{"compound": "Ba2PtGa", "space_group": "R3m", "method": "GGA-PBEsol", "wavenumber of the lowest-lying optical phonon at the Brillouin zone centre (negative if imaginary) [1/cm]": 53.37}
{"compound": "PtAu2", "space_group": "C2/m", "method": "r²SCAN", "wavenumber of the lowest-lying optical phonon at the Brillouin zone centre (negative if imaginary) [1/cm]": 72.63}
{"compound": "NiCu2Al", "space_group": "F-43m", "method": "SevenNet-0 (machine-learned potential)", "wavenumber of the lowest-lying optical phonon at the Brillouin zone centre (negative if imaginary) [1/cm]": 144.9}
{"compound": "ordered Hg0.25Zn0.75S0.25Te0.75", "space_group": "R3m", "method": "PET-OMAD-S+D3(BJ) (machine-learned potential)", "wavenumber of the lowest-lying optical phonon at the Brillouin zone centre (negative if imaginary) [1/cm]": 15.80}
{"compound": "Sr4YSc7O16", "space_group": "Pm", "system": "at a pressure of 4 GPa", "method": "r²SCAN", "wavenumber of the lowest-lying optical phonon at the Brillouin zone centre (negative if imaginary) [1/cm]": 94.48, "relative permittivity ε_r (electronic contribution, averaged over directions)": 4.162, "polarization-averaged long-wavelength refractive index": 2.040}
{"compound": "chalcopyrite cadmium tin arsenide", "system": "-1.5% equibiaxial strain in (100)", "method": "LDA", "wavenumber of the lowest-lying optical phonon at the Brillouin zone centre (negative if imaginary) [1/cm]": 38.86}
{"compound": "RbPCl6", "space_group": "C2/m", "method": "HSE", "wavenumber of the lowest-lying optical phonon at the Brillouin zone centre (negative if imaginary) [1/cm]": 23.76}
{"compound": "VNi2Si2", "space_group": "I4/mmm", "system": "in the TaNi2Si2 lattice", "method": "HSE", "wavenumber of the lowest-lying optical phonon at the Brillouin zone centre (negative if imaginary) [1/cm]": 150.7}
{"compound": "RbLiHgF6", "space_group": "P312", "method": "GGA-PBEsol", "wavenumber of the lowest-lying optical phonon at the Brillouin zone centre (negative if imaginary) [1/cm]": -105.5}
{"compound": "YbIn2Sb2", "space_group": "P-3m1", "method": "MACE-MPA-0 (machine-learned potential)", "wavenumber of the lowest-lying optical phonon at the Brillouin zone centre (negative if imaginary) [1/cm]": 27.07}
{"compound": "NaLi2InP2", "space_group": "P-3m1", "method": "r²SCAN", "wavenumber of the lowest-lying optical phonon at the Brillouin zone centre (negative if imaginary) [1/cm]": 27.51}
{"compound": "HfWB2", "space_group": "Amm2", "method": "GGA-PBEsol", "wavenumber of the lowest-lying optical phonon at the Brillouin zone centre (negative if imaginary) [1/cm]": 165.6, "EPC constant λ": 0.201, "average distance an electron travels between collisions at 300 K [nm]": 17.38}